Crystal & Space group & System & Functional & Result \\
\hline
La₂NiZnO₆ & R-3 & +1.5% strain applied along the [0001] axis & DFT (LDA) & E_strained − E_unstrained 1.732 meV/atom; uniaxial stress (tension positive) 3.294 GPa \\
PbSnGeTe₄ & - & ultrathin sheet, isotropic in-plane strain of +1.6% & DFT (PBEsol) & D(E) averaged from about 0.2 eV below to about 0.2 eV above EF 0.515 states/eV per atom; E_strained − E_unstrained 2.449 meV/atom; average in-plane stress σ2D (+ tensile, − compressive) 1.192 N/m \\
IrNi₂CuAl₂ & P-4m2 & - & MACE-MPA-0 (machine-learned potential) & volume 15.5 Å³ per atom \\
δ-WN & P-6m2 & +1.6% equibiaxial strain in (0001), other strain components zero & revPBE & theoretical E_gap 0.00 eV \\
PbGe₄ & I-4m2 & biaxial ε∥ = +3.6%, (001) plane & DFT (PBEsol) & D(E) averaged from about 0.2 eV below to about 0.2 eV above EF 0.150 states/eV per atom; E_strained − E_unstrained 17.01 meV/atom; average in-plane normal stress (+ tensile, − compressive) 2.684 GPa \\
Pt₂Pd₃RuSi₃ & Pm & -2.25% strain applied along the [100] axis & vdW-DF & D(E) averaged from about 0.2 eV below to about 0.2 eV above EF 0.394 states/eV per atom \\
TaSi₂C₃ & P3m1 & - & r2SCAN+rVV10 & volume 10.9 Å³ per atom \\
Mg₂TlInH₆ & P4/mmm & biaxial ε∥ = +2.4%, (100) plane & PET-OMat-S (machine-learned potential) & E_strained − E_unstrained 3.140 meV/atom; average in-plane normal stress (+ tensile, − compressive) 1.519 GPa \\